{"compound": "Ru3Ga2Al", "space_group": "Cmmm", "system": "(010) surface, 19.0 Å film", "method": "hybrid DFT (HSE06)", "density of states within about 0.2 eV of the Fermi energy [states/eV per atom]": 0.699}